r2SCAN predicts that Na2Ti(BO3)2 [R-3, No. 148] has a hole mass in the heaviest direction of 16.53 mₑ, a holes' distance to the next band at their edge of 0.28 eV, an electrons' least distance to the next band, among the states near their edge of 0.22 eV and a holes' least distance to the next band, among the states near their edge of 0.00 eV.